Computed values

compound  system  functional  remark  shortest bond from adsorbate Cl to surface Ta [Å]
Cl2 on bare θ-TaN(0001) with an Ta outermost layer  coverage 1.12 per nm², reacted: split into 2 × Cl (on Ta), 1 Cl-Cl bond opened  vdW-DF2  the surface is metastable, as it has a lower form  2.56